First-principles data

1. MgCdTe2 in R3m: PBEsol+D3 B_0 41 GPa
2. ordered Al0.2Ga0.8P0.6As0.4 in R3m: PET-OMat-S (machine-learned potential) V/N 22.0 Å^3/atom
3. ZrVSe4 in Pc, (001) plane strained biaxially by +1.6%, remaining dimensions unchanged: PW91 mean density of states in a window of roughly ±0.4 eV centred on E_F 0.365 states/eV per atom, spin polarization P close to the Fermi level 72.46 %, largest single-site spin moment (m_max) 1.281 Bohr magnetons
4. BaSrHgAs2 in P3m1: GGA-PBEsol (remark: doubtful) mean density of states in a window of roughly ±0.2 eV centred on E_F 0.108 states/eV per atom
5. PbTi2SnO6 in P4/mmm: GGA-PBEsol (remark: without LO-TO splitting) top zone-centre optical mode 710 cm^-1
6. HfZr2NbO8 in P-4m2, +0.75% biaxial strain in the (001) plane: PET-OMAD-S (machine-learned potential) V/N 11.0 Å^3/atom
7. NaZnAs in P4/nmm: GGA-PBEsol V/N 20.0 Å^3/atom
8. HgMnFeO4 in Pc: PBE+U cell parameter a 3.020 Å, unit cell dimension b 5.733 Å, lattice parameter c 9.910 Å, lattice angle β of the conventional cell 90.90 °